Crystal  Symmetry  Case  Functional  Defect formation energy E$_f$ (E$_F$ at midgap, most favorable chemical potentials) [eV]  Interstitial formation energy at mid-gap (elemental reference) [eV]
zinc-blende ZnSe  F-43m  interstitial Mg  the study of a defect (r²SCAN, against HSE06's band edges)  1.59  0.34
alpha-cristobalite SiO2  P41212  interstitial Li  the study of a defect (r²SCAN, against HSE06's band edges, with one trapped carrier's self-interaction removed)  -0.25  -1.69